compound  symmetry  case  method  remark  result
(110) NbCoCuIn surface  F-43m  6.5 Å thin film  HISS+SOC  doubtful: it includes the strain energy of another functional's geometry  surface energy per unit area 1.8 J/m²
TaSn2S2Se4  P3m1  Cl-on-S substitution (next to 3 Ta), 1/8 substitution  r2SCAN+D3(BJ)  -  substitution energy E_sub -0.8 eV
K2NaTiOF5  I4mm  (100) surface, 8.8 Å film  HSE06  -  CBM depth below vacuum 2.2 eV
YScIn2N4  I-4m2  -  PBEsol  without LO-TO splitting  top zone-centre optical mode 522 cm^-1